DFT results

r²SCAN predicts that monoclinic SnSiO₄ (space group P2) (-2% strain applied along the [010] axis) has a calculated minimum direct energy gap of 2.831 eV.
PET-OMAD-S (machine-learned potential) gives ThCr2Si2-type LaPd₂As₂ ((001) in-plane biaxial strain of -2%) a minimum optical phonon frequency ω_min at the Γ point (imaginary modes negative) of 63.95 cm-1.